formula  space group  system  functional  remark  result
ZnInGaO4 (indium gallium zinc oxide)  R3m, rhombohedral  N(O), Wyckoff site 3a, coordination number 3 with Ga ligands, mean distance 1.91 Å, each chemical potential equal to the energy per atom of the pure element  rev-vdW-DF2 with HSE06 band edges  not checked against measurements  formation energy with Fermi level in mid gap 4.25 eV; most stable charge with Fermi level in mid gap 0.00 e
B-niobium(V) oxide  -  Al(Nb), chemical potentials referenced to the elemental phases  rev-vdW-DF2 with HSE06 band edges  not checked against measurements  formation energy with Fermi level in mid gap 2.50 eV; most stable charge with Fermi level in mid gap -2 e
hafnon (hafnium silicate)  -  W(i), chemical potentials referenced to the elemental phases  hybrid DFT (HSE06)  a lower state may be missing; a hybrid suits this metal reservoir poorly; not checked against measurements  formation energy with Fermi level in mid gap 7.36 eV; most stable charge with Fermi level in mid gap 2 e; formation energy with Fermi level at valence band top (charge +5) -8.34 eV; formation energy with Fermi level at valence band top (charge +3) -3.07 eV; formation energy with Fermi level at valence band top (charge +2) 0.14 eV; formation energy with Fermi level at valence band top (charge +1) 4.53 eV
monoclinic gallium(III) oxide  -  Fe(Ga), at the 4i position with 6 O nearest neighbours, average bond length 2.00 Å, with elemental reservoirs  hybrid DFT (HSE06)  a hybrid suits this metal reservoir poorly; not checked against measurements  formation energy with Fermi level in mid gap 0.61 eV; most stable charge with Fermi level in mid gap 0.00 e; formation energy with Fermi level at valence band top (charge +2) -0.30 eV; formation energy with Fermi level at valence band top (charge +1) -0.04 eV; formation energy with Fermi level at valence band top (charge 0) 0.61 eV; formation energy with Fermi level at valence band top (charge -1) 4.37 eV
rhombohedral germanium telluride  -  Cr(Ge), chemical potentials referenced to the elemental phases  rev-vdW-DF2 with HSE06 band edges  not checked against measurements  formation energy with Fermi level in mid gap 0.68 eV; most stable charge with Fermi level in mid gap 0.00 e
sphalerite zinc selenide  -  Cu(i), chemical potentials referenced to the elemental phases  hybrid DFT (HSE06)  a lower state may be missing; not checked against measurements  formation energy with Fermi level in mid gap 1.02 eV; most stable charge with Fermi level in mid gap 1 e; formation energy with Fermi level at valence band top (charge +1) -0.19 eV
Al3N4Y  Cm, monoclinic  Sb(Al), atomically ordered alloy, substitution at the 2a Wyckoff site, 4 neighbouring N atoms, average site–N distance 1.96 Å, atoms exchanged with the pure elements  r2SCAN with HSE06 band edges  not checked against measurements  formation energy with Fermi level in mid gap 4.62 eV; most stable charge with Fermi level in mid gap 2 e
CuAu-ordered Ga0.5Al0.5As  -  Pb(Al), ordered compound, μi set to the pure elements  rev-vdW-DF2 with HSE06 band edges  not checked against measurements  formation energy with Fermi level in mid gap 2.12 eV; most stable charge with Fermi level in mid gap 1 e
sinoite (disilicon dinitride oxide)  -  Al(i), chemical potentials referenced to the elemental phases  r2SCAN with HSE06 band edges  a lower state may be missing; not checked against measurements  formation energy with Fermi level in mid gap 4.05 eV; most stable charge with Fermi level in mid gap 1 e
beta-silicon nitride  -  As(i), chemical potentials referenced to the elemental phases  rev-vdW-DF2 with HSE06 band edges  a lower state may be missing; not checked against measurements  formation energy with Fermi level in mid gap 5.61 eV; most stable charge with Fermi level in mid gap 1 e
alpha-GeSe  Pnma  B on Ge's site, with the pure elements as reservoirs  hybrid DFT (HSE06)  not checked against measurements  formation energy with Fermi level in mid gap 1.42 eV; most stable charge with Fermi level in mid gap 1 e; formation energy with Fermi level at valence band top (charge +1) 0.74 eV; formation energy with Fermi level at valence band top (charge -1) 2.62 eV
polar orthorhombic zirconium dioxide  -  S(O), 4a site coordinated by 3 Zr and 1 O, average neighbour distance 2.23 Å, with elemental reservoirs  r2SCAN with HSE06 band edges  not checked against measurements  formation energy with Fermi level in mid gap 4.97 eV; most stable charge with Fermi level in mid gap 0.00 e
rutile TiO2  P42/mnm  Y on Ti's site, with the pure elements as reservoirs  rev-vdW-DF2 with HSE06 band edges  not checked against measurements  formation energy with Fermi level in mid gap 0.62 eV; most stable charge with Fermi level in mid gap -1 e
3C-SiC  F-43m  Ru on Si's site, with the pure elements as reservoirs  rev-vdW-DF2 with HSE06 band edges  not checked against measurements  formation energy with Fermi level in mid gap 4.06 eV; most stable charge with Fermi level in mid gap 0.00 e
cristobalite-like germanium diselenide  I-42d, tetragonal  As(Se), chemical potentials referenced to the elemental phases  rev-vdW-DF2 with HSE06 band edges  not checked against measurements  formation energy with Fermi level in mid gap 1.17 eV; most stable charge with Fermi level in mid gap 0.00 e
hexagonal boron nitride  -  Sb(B), chemical potentials referenced to the elemental phases  hybrid DFT (HSE06)  not checked against measurements  formation energy with Fermi level in mid gap 6.87 eV; most stable charge with Fermi level in mid gap 0.00 e; formation energy with Fermi level at valence band top (charge +2) 5.78 eV; formation energy with Fermi level at valence band top (charge +1) 6.17 eV; formation energy with Fermi level at valence band top (charge 0) 6.87 eV; formation energy with Fermi level at valence band top (charge -2) 16.75 eV
ordered GeSe0.75S0.25  P-1, triclinic  Cr(i), ordered compound, μi set to the pure elements  r2SCAN+rVV10 with HSE06 band edges  a lower state may be missing; not checked against measurements  formation energy with Fermi level in mid gap 1.00 eV; most stable charge with Fermi level in mid gap 1 e
2H-tungsten diselenide  -  F(Se), chemical potentials referenced to the elemental phases  r2SCAN+rVV10 with HSE06 band edges  not checked against measurements  formation energy with Fermi level in mid gap -0.52 eV; most stable charge with Fermi level in mid gap 1 e
tetragonal PTO  -  Mg(i), chemical potentials referenced to the elemental phases  hybrid DFT (HSE06)  a lower state may be missing; not checked against measurements  formation energy with Fermi level in mid gap -1.24 eV; most stable charge with Fermi level in mid gap 2 e; formation energy with Fermi level at valence band top (charge +2) -4.38 eV; formation energy with Fermi level at valence band top (charge +1) -1.73 eV
diamond-cubic Ge  Fd-3m  Ti on Ge's site, with the pure elements as reservoirs  r2SCAN with HSE06 band edges  an unsure finite-size correction; not checked against measurements  formation energy with Fermi level in mid gap 1.40 eV; most stable charge with Fermi level in mid gap 0.00 e
rutile GeO2  P42/mnm  interstitial Cl, with the pure elements as reservoirs  hybrid DFT (HSE06)  a lower state may be missing; not checked against measurements  formation energy with Fermi level in mid gap 8.13 eV; most stable charge with Fermi level in mid gap 1 e; formation energy with Fermi level at valence band top (charge +3) 3.67 eV; formation energy with Fermi level at valence band top (charge +1) 6.22 eV; formation energy with Fermi level at valence band top (charge -1) 12.85 eV
tetragonal rutile SnO$_2$  -  erbium at the tin position, chemical potentials referenced to the elemental phases  rev-vdW-DF2 with HSE06 band edges  the guest's 4f shell is frozen; not checked against measurements  formation energy with Fermi level in mid gap -2.39 eV; most stable charge with Fermi level in mid gap -1 e
2H-molybdenum ditelluride  P6_3/mmc, hexagonal  Ta(Mo), chemical potentials referenced to the elemental phases  hybrid DFT (HSE06)  a hybrid suits this metal reservoir poorly; not checked against measurements  formation energy with Fermi level in mid gap -0.70 eV; most stable charge with Fermi level in mid gap -1 e; formation energy with Fermi level at valence band top (charge 0) -0.29 eV; formation energy with Fermi level at valence band top (charge -1) -0.10 eV
MgO (magnesium oxide)  Fm-3m, cubic  Pb(Mg), chemical potentials referenced to the elemental phases  rev-vdW-DF2 with HSE06 band edges  not checked against measurements  formation energy with Fermi level in mid gap 7.30 eV; most stable charge with Fermi level in mid gap 0.00 e